{"formula": "HfTaCoNi", "sg": "Amm2", "xc": "SevenNet-0 (machine-learned potential)", "min. optical phonon freq. at Γ (imag. as negative) [1/cm]": 87.08}